Calculated properties

When ε-dititanium nitride (space group No. 136) ((001)-plane biaxial strain: +1.2%) is calculated with PBEsol, the a is 4.962 Å, the length of lattice vector c is 2.985 Å, the D_calc is 4.958 g/cm³, the average distance from each atom to its closest neighbor is 2.061 Å, the shortest center-to-vertex distance in the Ti coordination polyhedron is 2.061 Å and the longest Ti–neighbour distance in the first coordination sphere is 2.088 Å. Measurements on unstrained Ti2N (P42/mnm) find a density of 4.91 g/cm³ (X-ray density). Measurements on unstrained Ti2N (rutile, P42/mnm) find a = 4.945, c = 3.034 Å.